DFT results

Ge3Si2 [Imm2]
functional: PET-OMAD-S (machine-learned potential)
lowest optical-branch frequency at the BZ center (negative for an imaginary mode): 63.24 cm-1